Simulation summary

Crystal  Symmetry  Theory  Change of the mean refractive index with pressure [10⁻³ per GPa]  Largest acousto-optic figure of merit for longitudinal sound [10⁻¹⁵ s³/kg]  Largest Brillouin figure n⁷p²/ρv [10⁻⁹ m² s/kg]
MgCs2I2Br2  I4/mmm  r2SCAN+rVV10  32.08  40.7  338